DFT results

compound & system & method & remark & energy relative to the preferred form with site symmetry -42m [eV] & mean nearest-neighbor distance of B [Å] & shortest nearest-neighbor distance of B [Å] & longest nearest-neighbor distance of B [Å] & displacement of B from the lattice site [Å] \\
\hline
P-4m2 phase of Si$_{3}$Ge with boron substituted for 1.04% of its silicon atoms (3.8×10²⁰ dopants per cm³) & ordered alloy, periodic array of neutral dopants, site beside 4 Si, at the undoped r2SCAN lattice, a competing form, moved to the site beside 2 Si and 2 Ge, site symmetry mm2 & r²SCAN & not checked against measurements & 0.12 & 2.123 & 2.091 & 2.154 & 0.02 \\